formula & symmetry & method & remark & configurational energy (Pmn21 ordering taken as zero) [meV/atom] \\
\hline
Cd4S3Se & Pc, no. 7 & PBEsol+D3(BJ) & doubtful: it includes the strain energy of another functional's geometry & 1.319 \\
Zn4SSe3 & Pmc2_1, no. 26 & HSE06 & - & 0.731 \\